the aqueous conversion of [Cd(H2O2)(OH)2(H2O)2] (distorted square pyramidal, singlet, ligand bound by 1 OH, protonated at O and coordinated O) to [Cd(HO2)(OH)(H2O)2] (tetrahedral, singlet, ligand bound by 1 O, protonated at O), balanced by liquid water; ligand, in any protonation state: peroxide | PBE0-D3(BJ)/SMD//B3LYP-D4 with no outer waters (remark: not checked against measurements) | standard Gibbs energy change at 25 °C 4.0 kJ/mol